Crystal, Symmetry, Theory, Result
CsFeO2, "Fd-3m, cubic", DFT (r2SCAN), Néel temperature 1150 K; T_MF 1780 K; T_CW -1700 K; bandwidth of spin-wave excitations 206 meV; spin-wave velocity along the fastest direction 67 km/s
GeScZn, "Pnma, orthorhombic", DFT (r2SCAN), volume-normalized absorption cross section of a small nanosphere in water (400–700 nm) 12 μm²/μm³; volume-normalized absorption cross section of a small nanosphere in water (700–1350 nm) 4.8 μm²/μm³
PdRh6Ti5, "Immm, orthorhombic", DFT (r2SCAN), mean Bader atomic volume of titanium 9.3 Å^3; mean Bader atomic volume of rhodium 18.7 Å^3; mean Bader atomic volume of palladium 16.8 Å^3
DyK3S6Sm2, "C2/m, monoclinic", r2SCAN+rVV10, cell volume per atom 26.2 Å^3/atom
RuTa14Ti, "Cmmm, orthorhombic", DFT (r2SCAN), calculated band gap including spin-orbit coupling 0.00 eV
Na2Y2NpSe6, C2/m, hybrid DFT (HSE06), calculated direct gap E_g^dir 2.51 eV
Hf2Sc3Zr3, "Immm, orthorhombic", DFT (r2SCAN), elastic stiffness constant C44 44.0 GPa; elastic stiffness constant C55 45.8 GPa; elastic stiffness constant C66 46.7 GPa
In6Sn, "R-3, rhombohedral", DFT (r2SCAN), plasma energy 8.44 eV; Fermi velocity v_F (rms) 13.1 ×10⁵ m/s; resistivity–mean free path product (ρλ) 9.47 ×10⁻¹⁶ Ω m²; lowest plasma frequency ω_p 7.95 eV; maximum plasma frequency 8.67 eV; ρλ product along the best axis 9.30 ×10⁻¹⁶ Ω m²